{"compound": "α-cristobalite SiO2(101) slab with single (Q3) silanols at a coverage of 4.9 nm⁻²", "system": "O atom (in a molecule with no bond to the surface; bonded to H and C; donating an H bond to O) of intact adsorbed tBuCOOH, adsorbed at an areal density of 0.61/nm²", "method": "PBEsol ΔSCF on r2SCAN+rVV10 geometries", "remark": "not checked against measurements", "core-level O 1s binding-energy shift (relative to O bonded to H and C in gaseous tBuCOOH) [eV]": -0.51}
{"compound": "SiO2 on Si0.5Ge0.5(001) pseudomorphic to Si", "system": "O atom (bonded to 2 Si at 1.60 Å with an angle of 164°; 5.5 Å from the defect's centre; 3.6 Å into the amorphous SiO2 from the interface) at interstitial H (charge +1; 4.8 Å into the amorphous SiO2 from the interface) in a stack", "method": "r2SCAN ΔSCF on HSE06 geometries", "remark": "atoms' shifts narrowly missed their lab check; one small model of the interface; the alloy is an ordered stand-in", "O 1s core-level shift relative to the same atom in the defect-free structure [eV]": 0.52}
{"compound": "IGZO", "space_group": "P2/m, No. 10", "system": "Ga_{i} defect, Ga and Zn ordered in rows, charge +1, on the In site with 6 O at 2.15 to 2.21 Å, atom: O with 2 Ga at 2.01 Å, 1 In at 2.10 Å and 2 Zn at 2.20 to 2.45 Å, 2.1 Å from the defect", "method": "PBEsol ΔSCF on r2SCAN geometries", "remark": "such values missed their lab check; metastable, as the same atoms form a lower defect", "O 1s binding energy shift with respect to the corresponding site in the pristine bulk [eV]": 0.72, "O 1s core-level binding energy shift relative to the average over O sites in the perfect crystal [eV]": 0.99}
{"compound": "HZO", "space_group": "Pc, No. 7", "system": "Ga_{Hf} defect, polar orthorhombic phase, Hf and Zr in alternate (001) planes, charge -1, atom: O with 1 Hf at 2.03 Å and 2 Zr at 2.03 to 2.14 Å, 2.7 Å from the defect", "method": "HSE06 ΔSCF on r2SCAN geometries", "remark": "such values missed their lab check", "O 1s binding energy shift with respect to the corresponding site in the pristine bulk [eV]": -0.67, "O 1s core-level binding energy shift relative to the average over O sites in the perfect crystal [eV]": -0.42}
{"compound": "anatase titanium dioxide", "space_group": "I4_1/amd, No. 141", "system": "nearest-neighbor Mg_{Ti}–H_{i} pair, charge -1, atom: O with 1 H at 0.98 Å, 2 Ti at 2.07 to 2.08 Å and 1 Mg at 2.13 Å, 1.0 Å from the defect", "method": "PBEsol ΔSCF on r2SCAN geometries", "remark": "such values missed their lab check", "O 1s binding energy shift with respect to the pristine bulk [eV]": 1.33}
{"compound": "amorphous 1:1:2 indium-gallium-zinc oxide", "system": "O atom (neighbours Zn at 1.93 Å (which has 4 O), In at 2.08 Å (5 O), In at 2.17 Å (6 O); 3.85 Å from the defect) at an O vacancy holding two H (charge 0; as two H on metals; the missing O was bonded to 3 In and 1 Zn; nearest metals In at 2.1 Å, Zn at 2.3 Å, In at 2.5 Å, In at 2.6 Å and Zn at 3.4 Å)", "method": "HSE06 ΔSCF on r2SCAN geometries", "remark": "not checked against measurements; a learned potential made the glass; includes a lasting rearrangement of the glass", "XPS chemical shift ΔEb of the O 1s level relative to its mean in the defect-free film [eV]": -0.85}
{"compound": "bixbyite In2O3", "space_group": "Ia-3", "system": "vacancy of O next to a vacancy of O, charge +2, atom: O with 4 In at 2.14 to 2.24 Å, 2.7 Å from the defect", "method": "PBEsol ΔSCF on r2SCAN geometries", "remark": "such values missed their lab check", "O 1s binding energy shift with respect to the pristine bulk [eV]": 0.92}
{"compound": "amorphous In-Zn oxide (In:Zn = 1:3)", "system": "O atom (neighbours Zn at 1.97 Å (which has 3 O), In at 2.10 Å (5 O), In at 2.21 Å (6 O), Zn at 2.23 Å (4 O); 2.64 Å from the defect) at an O vacancy holding one H (charge +1; as H on metal; the missing O was bonded to 4 Zn; nearest metals Zn at 1.7 Å, Zn at 2.0 Å, Zn at 2.4 Å, Zn at 2.6 Å and Zn at 3.4 Å)", "method": "r2SCAN ΔSCF", "remark": "not checked against measurements; a learned potential made the glass; includes a lasting rearrangement of the glass; without the cell's charged background, about 0.2 eV higher per unit of positive charge", "XPS chemical shift ΔEb of the O 1s level relative to its mean in the defect-free film [eV]": 0.13}
{"compound": "Si(111)–SiO2 interface", "system": "O atom (bonded to 2 Si at 1.61 to 1.64 Å with an angle of 151°; 4.1 Å from the defect's centre; 0.9 Å into the amorphous SiO2 from the interface) at a Si dangling bond (backed by three Si, a centre of the Pb family) (charge +1; 1.2 Å into the Si from the interface) in a stack", "method": "r2SCAN ΔSCF on HSE06 geometries", "remark": "atoms' shifts narrowly missed their lab check; one small model of the interface; a final state kept from drawing electrons into an empty level", "core-level shift (CLS) of O 1s from its mean binding energy inside the pristine (defect-free) amorphous SiO2 [eV]": -0.62}
{"compound": "pristine ruthenium (0001) substrate", "system": "O atom (bonded to 3 Ru of the surface; one of 3 alike) of reacted O3 (split into 3 × O (on Ru)), adsorbed at an areal density of 0.99/nm²", "method": "PBEsol ΔSCF on r2SCAN+rVV10 geometries", "remark": "not checked against measurements; other products may be lower", "O 1s core-level shift (CLS) in binding energy from O bonded to O in the free O3 molecule, after addition of the adsorbate-free work function [eV]": -6.11}
{"compound": "bare Cu(111)", "system": "O atom (bonded to H and O, and to Cu of the surface) of intact adsorbed H2O2, coverage 1.14 per nm²", "method": "RPBE ΔSCF on r2SCAN+rVV10 geometries", "remark": "not checked against measurements; at best metastable, as a reacted form is lower", "O 1s core-level shift relative to O bonded to H and O in gas-phase H2O2 (adsorbate-free surface's work function added) [eV]": -3.28}
{"compound": "amorphous indium gallium oxide with an atomic In:Ga ratio of 1:1", "system": "O atom (neighbours In at 2.14 Å (which has 6 O), In at 2.17 Å (6 O), In at 2.21 Å (5 O), In at 2.22 Å (5 O); 3.46 Å from the defect) at an O vacancy holding one H (charge +1; as H on metal; the missing O was bonded to 4 In; nearest metals In at 2.2 Å, In at 2.3 Å, In at 2.4 Å, In at 2.5 Å and In at 3.7 Å)", "method": "r2SCAN ΔSCF", "remark": "not checked against measurements; a learned potential made the glass; without the cell's charged background, about 0.2 eV higher per unit of positive charge", "XPS chemical shift ΔEb of the O 1s level relative to its mean in the defect-free film [eV]": 0.15}
{"compound": "ZrO2/SiO2 on Si(001)", "system": "O atom (bonded to 4 Zr at 2.12 to 2.35 Å; 4.0 Å into the amorphous ZrO2 from the SiO2/ZrO2 interface nearest the channel's upper face) in a stack", "method": "HSE06 ΔSCF", "remark": "atoms' shifts narrowly missed their lab check; one small model of the interface; includes this model's interface dipole", "ΔEB(O 1s) relative to the average inside the amorphous SiO2 on the upper channel face [eV]": -1.56}
{"compound": "non-crystalline Al2O3 layer over a non-crystalline SiO2 underlayer", "system": "O atom (bonded to 3 Al at 1.76 to 1.92 Å; 2.5 Å from the defect's centre; 3.7 Å into the amorphous Al2O3 from the interface) at interstitial H (charge -1; 5.4 Å into the amorphous Al2O3 from the interface) in a stack", "method": "r2SCAN ΔSCF on HSE06 geometries", "remark": "atoms' shifts narrowly missed their lab check; one small model of the interface; includes a wider rearrangement of the stack; atoms move off their sites", "O 1s core-level shift relative to the same atom in the defect-free structure [eV]": -1.39}
{"compound": "amorphous Si3N4 with 4.3 NH2 and 4.3 NH per nm²", "system": "O atom (in a molecule with no bond to the surface; bonded to C; accepting an H bond from N) of intact adsorbed HCOOH, coverage 0.86 per nm²", "method": "r2SCAN ΔSCF on r2SCAN+rVV10 geometries", "remark": "not checked against measurements; one small patch, and a learned potential made the glass; the surface is metastable, as it has a lower form; less sure, as electrons probably drifted into a level that the hole pulls down", "EB(O 1s) − EB(O 1s, O bonded to C in HCOOH gas) [eV]": -2.74, "screening contribution to the O 1s binding energy shift with respect to O bound to C in gaseous HCOOH [eV]": -1.65}
{"compound": "film of HfO2 on SiO2-covered Si(110)", "system": "O atom (bonded to 2 Si at 1.59 Å with an angle of 146°; 1.9 Å into the amorphous SiO2 from the SiO2/HfO2 interface nearest the channel's upper face) in a stack", "method": "PBEsol ΔSCF on HSE06 geometries", "remark": "atoms' shifts narrowly missed their lab check; one small model of the interface", "ΔEB(O 1s) relative to the average inside the amorphous SiO2 on the upper channel face [eV]": 0.32, "O 1s binding energy shift due to initial-state effects, relative to the line averaged over the interior of the amorphous SiO2 film on the channel's upper side [eV]": 0.14, "O 1s BE shift due to final-state effects, relative to the average line inside the amorphous SiO2 layer on the upper side of the channel [eV]": 0.18}
{"compound": "rutile SnO2", "space_group": "P42/mnm", "system": "Zn on Sn's site next to interstitial H, charge -1, atom: O with 1 H at 0.99 Å, 2 Sn at 2.10 to 2.14 Å and 1 Zn at 2.35 Å, 1.0 Å from the defect", "method": "PBEsol ΔSCF on r2SCAN geometries", "remark": "such values missed their lab check", "O 1s binding energy shift with respect to the pristine bulk [eV]": 1.07}
{"compound": "orthorhombic-phase Hf0.5Zr0.5O2 layer contacted on both sides by W(001), with oxygen added at 6.0 atoms nm⁻²", "system": "O atom (bonded to 1 Hf at 2.09 Å and 2 W at 2.09 to 2.14 Å; 1.4 Å outside the electrode's outer plane that the polarization points away from) in a stack", "method": "PBEsol ΔSCF on r2SCAN geometries", "remark": "atoms' shifts narrowly missed their lab check; one small model of the interface; the stack has a lower, rebuilt form; the shift's zero is unsure by a few tenths of an eV", "ΔBE(O 1s) vs. the o-Hf0.5Zr0.5O2 mean at 3–5.5 Å from the metal [eV]": -0.32, "initial-state part of the O 1s shift (relative to the mean line 3 to 5.5 Å from the metal in the orthorhombic Hf0.5Zr0.5O2) [eV]": 0.35, "final-state (screening) part of the O 1s shift (relative to the mean line 3 to 5.5 Å from the metal in the orthorhombic Hf0.5Zr0.5O2) [eV]": -0.67}
{"compound": "amorphous In-Ga oxide (In:Ga = 1:5)", "system": "O atom (neighbours Ga at 1.84 Å (which has 4 O), Ga at 1.93 Å (6 O), Ga at 1.93 Å (5 O); 3.26 Å from the defect) at an O vacancy (charge 0; the missing O was bonded to 1 In and 3 Ga; nearest metals Ga at 1.3 Å, In at 2.2 Å, Ga at 2.4 Å, Ga at 3.0 Å and In at 3.5 Å)", "method": "LAK ΔSCF on r2SCAN geometries", "remark": "not checked against measurements; a learned potential made the glass", "XPS chemical shift ΔEb of the O 1s level relative to its mean in the defect-free film [eV]": 0.17}
{"compound": "amorphous 1:2:1 indium-gallium-zinc oxide", "system": "O atom (of a hydroxyl; neighbours Ga at 1.92 Å (which has 4 O), Ga at 1.99 Å (5 O); H at 0.981 Å; 0.98 Å from the defect) at interstitial H (charge +1; as a hydroxyl; nearest metals Ga at 2.4 Å, Ga at 2.4 Å, Ga at 2.7 Å, Ga at 2.8 Å and Ga at 3.2 Å)", "method": "r2SCAN ΔSCF", "remark": "a learned potential made the glass; includes a lasting rearrangement of the glass; without the cell's charged background, about 0.2 eV higher per unit of positive charge", "XPS chemical shift ΔEb of the O 1s level relative to its mean in the defect-free film [eV]": 1.34}
{"compound": "amorphous indium zinc oxide with an atomic In:Zn ratio of 1:1", "system": "O atom (of a hydroxyl; neighbours Zn at 2.11 Å (which has 5 O), In at 2.19 Å (6 O), In at 2.40 Å (6 O); H at 0.972 Å; 0.97 Å from the defect) at interstitial H (charge -1; as a hydroxyl; nearest metals Zn at 2.2 Å, Zn at 2.4 Å, In at 2.6 Å, In at 2.6 Å and In at 2.7 Å)", "method": "LAK ΔSCF on r2SCAN geometries", "remark": "a learned potential made the glass; metals trap two of the electrons, and in HSE06 such forms are almost never as stable as charge +1; includes a lasting rearrangement of the glass; without the cell's charged background, about 0.2 eV higher per unit of positive charge", "XPS chemical shift ΔEb of the O 1s level relative to its mean in the defect-free film [eV]": 0.57}
{"compound": "amorphous ZrO2 on amorphous Al2O3", "system": "O atom (bonded to 3 Al at 1.77 to 1.85 Å; 2.4 Å from the defect's centre; 3.7 Å into the amorphous Al2O3 from the interface) at an O vacancy (charge 0; 3.1 Å into the amorphous Al2O3 from the interface) in a stack", "method": "HSE06 ΔSCF", "remark": "atoms' shifts narrowly missed their lab check; one small model of the interface; includes a wider rearrangement of the stack; includes this model's interface dipole", "core-level shift (CLS) of O 1s from its mean binding energy inside the pristine (defect-free) amorphous ZrO2 [eV]": 1.03}
{"compound": "(2×1)-reconstructed Si(100) surface with one Si–OH and one Si–H per dimer, all Si–OH on the same side of the row", "system": "O atom (in O3Ru; bonded to Ru, and to Si of the surface; accepting an H bond from O) of reacted RuO4 (split into O2Ru (on Si) and 2 × O (on Si)), adsorbed at an areal density of 0.85/nm²", "method": "HSE06 ΔSCF on r2SCAN+rVV10 geometries", "remark": "not checked against measurements; other products may be lower; less sure, as electrons probably drifted into a level that the hole pulls down", "EB(O 1s) − EB(O 1s, O bonded to Ru in RuO4 gas) [eV]": -5.12}
{"compound": "amorphous 1:3:6 indium-gallium-zinc oxide", "system": "O atom (neighbours Ga at 1.90 Å (which has 4 O), Zn at 1.96 Å (3 O), Zn at 2.03 Å (5 O), Zn at 2.07 Å (3 O); 2.93 Å from the defect) at an O vacancy (charge 0; the missing O was bonded to 1 Ga and 3 Zn; nearest metals Ga at 1.6 Å, Zn at 1.6 Å, Zn at 1.9 Å, Zn at 2.5 Å and Zn at 3.3 Å)", "method": "LAK ΔSCF on r2SCAN geometries", "remark": "not checked against measurements; a learned potential made the glass", "XPS chemical shift ΔEb of the O 1s level relative to its mean in the defect-free film [eV]": 0.25}